First-principles data

At the DFT (r2SCAN) level, fcc Cu(111) with a thin melt-quenched Cu2O overlayer (layer areal density 41 atoms/nm², average of 2 samples, 89 Å² in-plane cell) (remark: a learned potential made the layer) shows an average length of the Cu–Cu bonds joining the added atoms to the substrate of 2.67 Å and a mean Cu-O bond length between added atoms and substrate of 2.13 Å.